{"formula": "(10-10)-oriented AlN functionalized with a single NH2 at every surface Al site and a single H at every surface N site", "case": "reaction N-AlEt2* + NH2 → N-AlEt(CH2CH2)* + NH3 (hydrogen abstraction by a radical; following N-H* + AlEt3 → N-AlEt2* + C2H6; the grafted Al is bonded to one N and one NH2 of the surface), 0.93 nm² cell", "xc": "r2SCAN+rVV10", "remark": "not checked against measurements; no other adsorption site was searched", "adsorption energy E_ads of the reactant (negative = exothermic) [eV]": -0.41}
{"formula": "N2O adsorbed on Ru(0001) precovered with 0.6 cymene per nm²", "case": "1.59 nm² cell, cymene: p-cymene", "xc": "RPBE//rev-vdW-DF2", "remark": "the same calculation in rev-vdW-DF2 missed its lab check on clean surfaces", "adsorption energy (negative values indicate binding) [eV]": -0.24}
{"formula": "reconstructed hydroxylated tetragonal SrTiO3(001), SrO-terminated, with OH bridging two Sr and lattice OH, after replacing 5.0 OH per nm² by Br", "case": "1.21 nm² cell", "xc": "RPBE//r2SCAN+rVV10", "remark": "a rebuilt layer, which a real surface needn't reach", "ΔV_vac relative to the unmodified surface, referenced to the bulk-like potential in the slab interior [eV]": 2.21}
{"formula": "clean AlN(11-20)", "case": "neutral Zn atom on Al's site, 1.07 nm² cell", "xc": "r2SCAN+rVV10", "remark": "its k-points omit Γ, so the gap may be too wide", "energy of the highest occupied slab level, Zn in the top atomic layer, vacuum-referenced [eV]": -5.77, "E_LUMO − E_vac of the slab with Zn in the topmost atomic layer [eV]": -5.12, "top of the occupied states of the slab with Zn in the second atomic layer, relative to vacuum [eV]": -5.86, "slab LUMO energy with Zn in the second atomic layer, vacuum-referenced [eV]": -5.35}